Computed values

We ran HSE06-D3(BJ)//r2SCAN+rVV10 with a CCSD(T) cluster correction on the etch step (*N)2(*NH)SiCl + HF(g) + HF(g) → (*N)(*NH)SiClF + *NH + HF(g) (HF breaking the Si-N back bond (to *N), with a second HF as the proton's relay) on β-Si3N4(0001) with 6.0 Cl and 6.0 NH per nm² (1.50 nm² cell) (remark: r2SCAN+rVV10 missed its lab check on barriers; a higher saddle may lie on the way; the saddle covers only a later part of the step; the saddle covers only part of the step) and found that its ΔE‡_rev (adsorbed products → TS) is 1.63 eV.
We ran r²SCAN on a C₃≡Si• centre near the nitrided SiO₂/4H-SiC interfaces on the polar faces (0.7 Å into the 4H-SiC from interface 1, the Si face, (0001), of 4H-SiC against nitrided SiO2, total charge 0, reaction: Si• + NH3 → Si-NH2 + H) (remark: one path at one site in one model; the bonds that change differ from those named; not checked against measurements) and found that its barrier height for the reverse reaction is 0.30 eV.
When the etch step *TiCl2 + HF(g) → *TiCl2-F + H (on 1 O), where F is shared with Ti (HF splitting its H-F bond) on chlorinated rutile TiO2(110), with 2.6 terminal Cl and 2.6 bridging Cl per nm² (at a site where one Ti atom starts bonded to O at 1.83, O at 1.84, O at 1.96, O at 2.01, Cl at 2.47, Cl at 2.50 Å, 1.15 nm² cell) is calculated with rev-vdW-DF2//r2SCAN+rVV10 (remark: not checked against measurements; a higher saddle may lie on the way; includes the strain of a crowded layer; other bonds change too; sensitive to the slab's thickness; the product isn't quite the equation's; the saddle covers only a later part of the step; the saddle covers only part of the step), the energy barrier for the back reaction is 1.08 eV.
We ran r2SCAN+rVV10 on the etch step (*Ge)GeF3 + HF(g) → *GeH + GeF4(g) (HF breaking the last Ge-Ge back bond; once the site has reacted with 2 F2) on Ge(110), with one F on each top Ge atom (1.36 nm² cell) (remark: this method missed its lab check on barriers; may include the relief of strain in an etched pit; other bonds change too) and found that its ΔE‡_rev (adsorbed products → TS) is 2.29 eV.